First-principles data

crystal	space group	system	theory	relative volume change at 12% compressive strain [%]
cubic carborundum (SiC)	F4̄3m	under [110] uniaxial compressive stress	r²SCAN	-9.4